First-principles data

- amorphous Hf0.7Tm0.3O1.85 on InGaAs2: r²SCAN with hybrid band edges (remark: a learned potential made the glass; this method failed its lab check; 4f levels left out) electron barrier 3.047 eV, hole barrier 2.526 eV
- InTaO4(−111) with a TiAl(101) overlayer: r²SCAN+rVV10 with HSE06 band edges electron barrier 1.20 eV
- Pt3Ga/AlAs(110) interface: r²SCAN with HSE06 band edges (remark: this method failed its lab check) electron barrier 0.72 eV, hole barrier 1.27 eV
- Sb-for-P substitution at the Au/InP interface, Au(001) on InP(001), incorporated dose: 1.43x10^14 at/cm2: DFT (r2SCAN) (remark: an idealized interface; this method failed its lab check on Si and Ge) electron barrier 0.33 eV, hole barrier 0.70 eV